Calculated properties

Formula	Space group	System	Theory	Remark	Result
Mg2GaAl3O8	R3m	N substituting for O (next to 3 Al and 1 Mg), 1 in 32	DFT (LDA)	doubtful: it includes the strain energy of another functional's geometry	substitution energy 6.11 eV
Ga4Al4NP7	Cm	neutral O interstitial, 32-atom cell	HISS	doubtful: the cells may differ in a second way, such as a distortion that only some of them made, so their differences needn't come from the stated change	calculated widest gap near the Fermi level 2.119 eV; calculated gap between filled and empty levels 2.119 eV
tetragonal SnGe4C(1 0 0)	I-4m2	3.8 Å slab, dangling bonds saturated with H	DFT-HSE06	-	ionization potential 4.37 eV
K3CaHP2O8	C2/m	neutral He interstitial, 30-atom cell	DFT-PBEsol	-	calculated widest gap near the Fermi level 5.290 eV; calculated gap between filled and empty levels 5.290 eV